First-principles data

orthorhombic RaPt₂O₄ in Pnma, temperature: 300 | Boltzmann equation in r2SCAN | average lattice thermal conductivity at 300 K from the Boltzmann transport equation with r2SCAN: 10.18 W/(m·K) | lattice thermal conductivity along the least conductive direction at 300 K (r2SCAN): 3.10 W/(m·K) | κph anisotropy (most conductive over least conductive direction) at T = 300 K in r2SCAN: 6.5 | mean relative phonon linewidth at 300 K (r2SCAN): 0.8 % | r2SCAN BTE coherent share of κ_lat at 300 K: 2 %
orthorhombic Sr₂SnSe₄ in Ama2, temperature: 300 | Boltzmann equation in r2SCAN+rVV10 | average lattice thermal conductivity at 300 K from the Boltzmann transport equation with r2SCAN: 0.53 W/(m·K)